{"compound": "zinc-blende GaP", "space_group": "F-43m", "system": "Cd on Ga's site next to Cd on Ga's site, charge -1, spin 1/2, about C2v symmetry, nucleus: P with 4 Ga at 2.35 to 2.36 Å, 3.74 Å from the atom with the most spin, mean of 4 alike", "method": "PBEsol on HSE06 geometries", "net spin on the atom (in its Voronoi cell) [electrons]": 0.017}
{"compound": "indium(III) phosphide", "system": "antisite indium on the phosphorus sublattice (InP), charge +2, spin 1, about C3v symmetry, nucleus: P with 4 In at 2.55 to 2.56 Å, 8.15 Å from the atom with the most spin, mean of 3 alike", "method": "DD-PBE0 on HSE06 geometries", "remark": "the ground state is unsure", "net spin on the atom (in its Voronoi cell) [electrons]": 0.013}